First-principles data

compound, space group, case, functional, remark, result, measured
monoclinic HfO2, P21/c, "Na on Hf's site, net spin 1 μB at charge -2 and 0 μB at charge -3", r2SCAN meta-GGA, one charge is never the lowest (negative U); this method missed its lab check, E(2−/3−) - E_VBM 0.67 eV; E_CBM - E(2−/3−) 3.91 eV, -
BN, F-43m, interstitial Zn, DD-RSH-CAM, a lower state may be missing; the guest may have taken a host atom's site; not converged with the cell's size; this method missed its lab check, E(0/−) - E_VBM 4.65 eV; E_CBM - E(0/−) 1.89 eV; E(−/2−) - E_VBM 5.41 eV; E_CBM - E(−/2−) 1.13 eV, -
monoclinic InAl7N8 (indium aluminum nitride), "Cm, monoclinic", "arsenic at an interstitial site, an ordered alloy", r²SCAN with HSE06 band edges, a lower state may be missing; an unsure finite-size correction; the host's gap may be too narrow, E(3+/+) - E_VBM 1.55 eV; E_CBM - E(3+/+) 2.98 eV, -
β-gallium(III) oxide, "C2/m, monoclinic", "platinum dopant on a gallium site, on the Ga site with 6 O neighbours at a mean 2.00 Å, net spin 0 μB at charge +1 and 1 μB at charge 0", r2SCAN meta-GGA, this method missed its lab check, E(+/0) - E_VBM 2.73 eV; E_CBM - E(+/0) 0.29 eV, -
indium arsenide (InAs), -, germanium dopant on an arsenic site, DD-RSH-CAM, "spin-orbit coupling matters here, and is left out; may be too deep; this method missed its lab check", E(0/−) - E_VBM 0.25 eV; E_CBM - E(0/−) 0.29 eV, "InAs (F-43m): defect level above the valence band 14 meV (for Ge, acceptor, As site), defect level above the valence band 0.014 eV (for Ge, acceptor)"
macedonite (PTO), -, "arsenic dopant on an oxygen site, on the 1b site with 1 Ti neighbours at a mean 1.76 Å", DD-RSH-CAM, an unsure finite-size correction; this method missed its lab check, E(5+/3+) - E_VBM 1.54 eV; E_CBM - E(5+/3+) 2.34 eV, -
sinoite (disilicon dinitride oxide), -, phosphorus dopant on an oxygen site, r²SCAN with HSE06 band edges, the host's gap may be too narrow; this method missed its lab check, E(+/0) - E_VBM 1.15 eV; E_CBM - E(+/0) 5.47 eV; E(0/−) - E_VBM 3.06 eV; E_CBM - E(0/−) 3.55 eV, -
magnesium oxide (MgO), -, selenium dopant on an oxygen site, r²SCAN with HSE06 band edges, the host's gap may be too narrow, E(2+/+) - E_VBM 0.65 eV; E_CBM - E(2+/+) 5.89 eV; E(+/0) - E_VBM 1.30 eV; E_CBM - E(+/0) 5.24 eV, -
germanium (Ge), -, "substitutional tin dopant neighboring hydrogen at an interstitial site, net spin 0 μB at charge +1 and 1 μB at charge 0, in a metastable form at charge +1", DD-r²SCAN, one charge is never the lowest (negative U); the pair isn't bound at some charges; one charge would lose its carrier to a band, E(+/0) - E_VBM -0.12 eV; E_CBM - E(+/0) 0.83 eV, -
monoclinic IGZO (InGaZnO4), "P2/m, monoclinic", "hafnium dopant on an indium site neighboring an oxygen vacancy, with its cations ordered, on the In site with 6 O neighbours at a mean 2.19 Å and the O site with 1 Ga + 3 In neighbours at a mean 2.15 Å, net spin 1 μB at charge +2 and 0 μB at charge +1, in a metastable form at charge +1", r2SCAN meta-GGA, one charge is never the lowest (negative U); the pair isn't bound at some charges; this method missed its lab check, E(2+/+) - E_VBM 1.60 eV; E_CBM - E(2+/+) 0.19 eV, -
theta-Al2O3, C2/m, "N on O's site, in its lowest form at each charge", HSE06 hybrid DFT, not checked against measurements, "E(+/0) - E_VBM 1.32 eV; d(E_T − E_V)/dp, +1/0 level -8 meV/GPa; pressure coefficient of E_C − ε(+1/0) 54 meV/GPa", -
wurtzite AlN, P63mc, "interstitial C, net spin 2 μB at charge 0 and 1 μB at charge -1, in a metastable form at charge 0", HSE06 hybrid DFT, the spin is unsure, E(0/−) - E_VBM 3.59 eV; E_CBM - E(0/−) 2.00 eV, -
O on an outer site of N in free-standing monolayer MoSi2N4, -, -, dielectric-dependent range-separated hybrid r²SCAN, depends on the cell's size; such values missed their lab check, E(0/−) - E_VBM 2.92 eV; E_CBM - E(0/−) -0.07 eV; charge-state transition energy E(0/-1) on the absolute vacuum scale -3.10 eV, -
silicon (Si), -, "substitutional bismuth dopant, in its lowest form at each charge", DD-r²SCAN, -, "E(+/0) - E_VBM 1.04 eV; d(E_T − E_V)/dp, +1/0 level -12 meV/GPa; pressure coefficient of E_C − ε(+1/0) -5 meV/GPa", "Si (diamond, Fd-3m): defect level below the conduction band 0.069 eV (for Bi, 300 K, donor)"
CaF2, Fm-3m, interstitial Ni, HSE06 hybrid DFT, a lower state may be missing; less sure for a partly filled d or f shell; the host's gap may be too narrow; this method missed its lab check, E(2+/+) - E_VBM 4.71 eV; E_CBM - E(2+/+) 4.73 eV; E(+/0) - E_VBM 7.49 eV; E_CBM - E(+/0) 1.95 eV, -
cubic BAs, F-43m, interstitial Mg, r²SCAN with HSE06 band edges, a lower state may be missing, E(2+/+) - E_VBM 1.59 eV; E_CBM - E(2+/+) 0.24 eV, -
α-quartz silica, "P3221, trigonal", zirconium dopant on a silicon site, G0W0 from r²SCAN + r²SCAN relaxation energies, less sure for a partly filled d or f shell; the carriers may be the host's own; the host's gap may be too narrow; not converged with the cell's size; not checked against measurements, E(0/2−) - E_VBM 8.50 eV, -
hafnon (hafnium silicate), -, ruthenium at an interstitial site, DD-RSH-CAM, a lower state may be missing; less sure for a partly filled d or f shell; this method missed its lab check, E(+/0) - E_VBM 5.66 eV; E_CBM - E(+/0) 3.21 eV; E(0/2−) - E_VBM 6.52 eV; E_CBM - E(0/2−) 2.34 eV, -
zinc-blende SiGe, -, "boron at an interstitial site, an ordered alloy, in its lowest form at each charge", DD-r²SCAN, not checked against measurements, "E(+/−) - E_VBM 0.61 eV; d(E_T − E_V)/dp, +1/-1 level 9 meV/GPa; pressure coefficient of E_C − ε(+1/-1) -26 meV/GPa", -
ferroelectric lithium niobate, -, magnesium dopant on a lithium site, DD-RSH-CAM, this method missed its lab check, E(+/0) - E_VBM 5.33 eV; E_CBM - E(+/0) 0.96 eV, -
CuAu-ordered GaAlAs2, P-4m2, "W on Ga's site, an ordered alloy", HSE06 hybrid DFT, "spin-orbit coupling matters here, and is left out; less sure for a partly filled d or f shell; a charge may not be stable", E(0/−) - E_VBM 1.75 eV; E_CBM - E(0/−) 0.10 eV, -
AlSb, F-43m, Fe on Al's site, r²SCAN+rVV10 with HSE06 band edges, "spin-orbit coupling matters here, and is left out; less sure for a partly filled d or f shell; this method missed its lab check", E(0/−) - E_VBM 0.77 eV; E_CBM - E(0/−) 0.98 eV, -
an adatom of O on free-standing monolayer WS2 (2H) under 2% biaxial compression, -, -, dielectric-dependent range-separated hybrid r²SCAN, such values missed their lab check, E(0/−) - E_VBM 2.94 eV; E_CBM - E(0/−) 0.18 eV; charge-state transition energy E(0/-1) on the absolute vacuum scale -3.42 eV, -
extra Sn atom in amorphous sp²-bonded BN, -, mean over cells' lowest sites, r²SCAN+rVV10 on r²SCAN geometries, not checked against measurements; the glass is a bond-switching model; charge or spin leaves the guest in some cells, E(2+/+) - E_VBM 1.13 eV, -
bixbyite indium(III) oxide, -, "indium vacancy, on the In site with 6 O neighbours at a mean 2.19 Å, net spin 0 μB at charge -1 and 1 μB at charge -2, in a metastable form at charge -1", r2SCAN meta-GGA, one charge is never the lowest (negative U); a lower electronic state was found; less sure for a partly filled level; the host itself traps this carrier about as well; this method missed its lab check, E(−/2−) - E_VBM 0.45 eV; E_CBM - E(−/2−) 1.22 eV, -
A-type lanthana, -, tantalum dopant on a lanthanum site, r²SCAN with HSE06 band edges, "spin-orbit coupling matters here, and is left out; less sure for a partly filled d or f shell; r2SCAN misplaces the host's 4f levels; the host's gap may be too narrow", E(0/2−) - E_VBM 4.61 eV; E_CBM - E(0/2−) 0.68 eV, -
ferroelectric lithium tantalate, -, tungsten dopant on a lithium site, r²SCAN with HSE06 band edges, "spin-orbit coupling matters here, and is left out; less sure for a partly filled d or f shell; a charge may not be stable; the host's gap is unsure", E(4+/3+) - E_VBM 3.48 eV; E_CBM - E(4+/3+) 1.96 eV; E(3+/2+) - E_VBM 3.70 eV; E_CBM - E(3+/2+) 1.74 eV, -
gallium nitride (GaN), -, "manganese dopant on a gallium site, in its lowest form at each charge", r2SCAN meta-GGA, not checked against measurements, "E(0/−) - E_VBM 1.44 eV; d(E_T − E_V)/dp, 0/-1 level 17 meV/GPa; pressure coefficient of E_C − ε(0/-1) 19 meV/GPa", "GaN (P63mc): defect level above the valence band 1.8 eV (for Mn, acceptor ionization energy)"
Au adsorbed on free-standing single-layer 2H-MoTe2, -, -, r²SCAN+rVV10 with spin–orbit coupling, such values missed their lab check, E(+/0) - E_VBM 0.00 eV; E_CBM - E(+/0) 1.04 eV; charge-state transition energy E(+1/0) on the absolute vacuum scale -4.95 eV; E(0/−) - E_VBM 0.89 eV; E_CBM - E(0/−) 0.14 eV; charge-state transition energy E(0/-1) on the absolute vacuum scale -4.05 eV, -
rhombohedral molybdenum disulphide, -, nickel dopant on a molybdenum site, r²SCAN+rVV10 with HSE06 band edges, less sure for a partly filled d or f shell; a charge may not be stable; this method missed its lab check, E(+/0) - E_VBM 0.04 eV; E_CBM - E(+/0) 1.39 eV; E(−/2−) - E_VBM 1.22 eV; E_CBM - E(−/2−) 0.21 eV, -
tetragonal BaTiO3, P4mm, interstitial W, HSE06 hybrid DFT, "the perfect host is probably unstable at 0 K; a lower state may be missing; spin-orbit coupling matters here, and is left out; less sure for a partly filled d or f shell; the host's gap is unsure; the guest may have taken a host atom's site; this method missed its lab check", E(4+/3+) - E_VBM 2.79 eV; E_CBM - E(4+/3+) 0.58 eV, -
interstitial Cu in amorphous In2O3, -, mean over cells' lowest sites, r2SCAN meta-GGA, not checked against measurements; a learned potential made the glass; charge or spin leaves the guest in some cells, E(2+/+) - E_VBM 0.86 eV, -